crystal  symmetry  case  method  remark  result
LaY2RhPd2Ge3  Amm2  -  DFT-PBEsol  -  ΔHf -0.9 eV per atom
CrTaNbN3  P3m1  -  DFT (LDA)  -  density of electronic states g(E) within roughly 0.2 eV on either side of the Fermi level 0.399 states/eV per atom; spin polarisation near the Fermi level -16.75 %; maximum local spin moment 2.066 Bohr magnetons
Li2CdSiS2Se2  Cc  +0.75% biaxial strain in the (001) plane  DFT-r2SCAN  -  mean atomic volume 22 Å³/atom
Lu2ZnPtO6  C2/m  -  DFT-r2SCAN  doubtful: two programs disagree under PBEsol  electron effective mass 1.71 m_0
Ne  Fm-3m  -  r2SCAN+D3(BJ)  -  Voigt–Reuss–Hill shear modulus 2.32 GPa; polycrystalline Young's modulus (Hill) 5.90 GPa; c11 6.10 GPa; c12 3.37 GPa; c44 3.31 GPa
Ba3ZnAs2O  P4/mmm  -  DFT-PBEsol  -  ΔHf -1.2 eV per atom
CdSnN2  I41/amd  -  PET-OMat-S (machine-learned potential)  -  mean atomic volume 13 Å³/atom
LaCeNi2Bi2  P-4m2  -  PET-OMat-S (machine-learned potential)  -  lowest zone-center optical phonon frequency (negative if imaginary) 56.76 cm^-1